First-principles data

## reaction GaH3(C2H4)(g) + e⁻ → GaH2(C2H4)⁺(g) + H⁻(g) + e⁻
r2SCAN-D4//ωB97X-D3(BJ) results
remark: not checked against measurements
thermochemical threshold at 0 K: 8.87 eV

## TeOF2⁺ + F + 2e⁻ channel in electron ionization of gaseous TeOF3
CCSD(T)//ωB97X-D3(BJ) results
remark: not checked against measurements
thermochemical threshold at 0 K: 12.94 eV